- Ge(100)-(2×1):H with one H bonded to each Ge of every dimer, band of the Ge-Cl stretch of Cl bonded to Ge (one mode per cell) at the reacting site after the step Ge-H* + HfCl4 → Ge-Cl* + HfHCl3, 1.3 nm² per periodic cell: rev-vdW-DF2 (remark: the product may have lower forms) band position (harmonic approximation) 359 cm^-1
- amorphous InGaZnO<sub>4</sub> with a surface OH concentration of 6.9 per nm², reaction O-H* + O-SiH(NMe2)2* → (O)2SiH(NMe2)* + HNMe2 (later ligand exchange; following O-H* + SiH(NMe2)3 → O-SiH(NMe2)2* + HNMe2; the grafted Si is bonded to one O of the surface), in-plane supercell area 1.16 nm²: r2SCAN+rVV10 (remark: may be largely strain; one patch of a glass that a learned potential made) ZPE contribution to the reaction energy, taken to the separated products -0.04 eV
- m-HfO<sub>2</sub>(001)/a-SiO<sub>2</sub> heterostructure, Si atom (bonded to 1 H at 1.53 Å and 4 O at 1.70 to 1.74 Å; bonded to the added H; 0.6 Å into the amorphous SiO2 from the interface) at interstitial H (charge -1; 0.8 Å into the amorphous SiO2 from the interface) in a stack: r2SCAN ΔSCF on HSE06 geometries (remark: atoms' shifts narrowly missed their lab check; one small model of the interface; the frozen core made Si's shifts 12% too large in test molecules) Si 2p core-electron binding energy shift (ΔCEBE), zeroed at the interior average of the amorphous SiO<sub>2</sub> film without the defect -1.56 eV
- clean monoclinic HfO<sub>2</sub>(001) slab, surface Hf atom (bonded to 6 O; 1.1 Å below the surface's top heavy atom; one of 4 alike): r2SCAN on r2SCAN+rVV10 geometries (remark: the surface is metastable, as it has a lower form) Bader charge on Hf in the ground state 2.59 e, net Bader charge of the core-ionized hafnium atom, core-hole charge included 2.73 e
- an isolated pair of neutral Mn and Ir atoms, lowest electronic state found, head-on collision, by centre-of-mass energy: scalar-relativistic ωB97M-V (remark: not checked against measurements; lacks spin-orbit coupling, which matters here) r<sub>min</sub> at 1 eV 1.795 Å, r<sub>min</sub> at 3 eV 1.688 Å, r<sub>min</sub> at 10 eV 1.491 Å, r<sub>min</sub> at 30 eV 1.290 Å, r<sub>min</sub> at 100 eV 1.063 Å
- clean RuAl(110) surface, C atom (bonded to 3 H and S) of intact adsorbed MeSH, adsorption density 1.00 nm⁻²: r2SCAN on r2SCAN+rVV10 geometries (remark: at best metastable, as a reacted form is lower) Bader charge on C in the ground state -0.10 e, net Bader charge of the core-ionized carbon atom, core-hole charge included -1.11 e, number of electrons gained by the adsorbate on core-hole formation from Bader analysis, which overestimates the charge transfer 0.70
- the aqueous cleavage of the Ge-Ge bond of Ge(GeH3)2(OH)-GeH3 (a cluster model of germanium) by HF, 3 further explicit waters, etchant at 1 mol/L, direct path with no adduct: r2SCAN-D4/SMD//B3LYP-D4 (remark: this method missed its lab check; ωB97M-V's barriers for Ge and SiGe are far above those from measured etch rates) ΔG‡(25 °C, largest rise from reactants or any earlier minimum) 130.8 kJ/mol, lg(k/s⁻¹) per bond from Eyring theory at 25 °C and c(etchant) = 1 mol/L -10.1
- Hf<sub>0.5</sub>Zr<sub>0.5</sub>O<sub>2</sub> with the monoclinic P21/c structure and 18.8% cationic substitution by Ti, relaxed lattice parameters and positions (zero stress), one Hf<sub>13</sub>Zr<sub>13</sub>Ti<sub>6</sub>O<sub>64</sub> SQS, no configurational averaging: r2SCAN+rVV10 monoclinic angle 99.3 °, crystal volume per cation-sublattice site 33.74 Å3